{"formula": "Mo6V", "sg": "R-3m", "case": "neutral missing vanadium atom, 28-atom cell, Mo-rich", "xc": "r2SCAN", "remark": "doubtful", "E_f [eV]": 3.37}
{"formula": "AgBGeO4", "sg": "I-4", "case": "neutral missing Ge atom, 28-atom cell", "xc": "r2SCAN", "computed largest energy gap near the Fermi level [eV]": 1.812, "computed HOMO-LUMO energy gap ΔEHL [eV]": 0.338}
{"formula": "BiCaS2Cl", "sg": "C2/m", "xc": "r2SCAN", "a [Å]": 13.35, "b [Å]": 4.013, "lattice parameter c [Å]": 9.997, "ρ [g cm⁻³]": 4.327, "average distance from each atom to its closest neighbor [Å]": 2.678, "β (conventional cell) [°]": 92.09}
{"formula": "VPd2", "sg": "Immm", "case": "(100) surface, 6.7 Å film", "xc": "PBEsol", "surface energy per unit area [J/m^2]": 2.40}